DFT results

1. LaZnSn (space group P63/mmc), hafnium on the lanthanum site (site 1 of 2), 1 out of 12: r2SCAN density of states within about 0.4 eV of the Fermi level 0.301 states/eV per atom
2. Pd3Ni (space group P63/mmc), (0001) surface, 6.6 Å film: PBEsol work function 5.3 eV
3. LaRhGa (space group P-62m), (10-10) surface, 12.3 Å film: HSE06 (remark: doubtful: it includes the strain energy of another functional's geometry) surface energy 1.1 J/m2
4. CdSiSbAs (space group I212121): HSE06 bulk modulus 59 GPa
5. MgLiCuSiSTe3 (space group P1): r2SCAN bulk modulus 44 GPa
6. TiMo2Ga2 (space group P4/mbm): r2SCAN-L calculated band gap 0.0 eV
7. Ag2SbTe2Se (space group Cmc21), (010) surface, 10.8 Å film: r2SCAN work function 4.9 eV
8. In2SiS3 (space group P-1), two-dimensional structure, 2L: r2SCAN+rVV10 electron affinity 3.0 eV
9. MgCr3Fe2O8 (space group R3m): r2SCAN lattice constant a 5.918 Å, lattice constant c 14.45 Å
10. high-pressure clinoenstatite (MgSiO3) (space group C2/c), Ga substituting for Mg (site 1 of 2), 1 in 12: r2SCAN lattice constant a 9.454 Å, lattice constant b 8.889 Å, lattice constant c 5.005 Å, mean distance from the doped site to its 6 nearest neighbours 2.208 Å, change in volume per atom 1.679 %
11. Mg3Pb4S3Se4 (space group Cm): r2SCANh calculated widest gap near the Fermi level 0.979 eV, calculated gap between filled and empty levels 0.979 eV
12. Fe7Ni (space group R-3m): optPBE-vdW density of states within about 0.4 eV of the Fermi level 1.018 states/eV per atom, spin polarisation near the Fermi level -22.18 %, largest spin moment on one atom 2.601 μB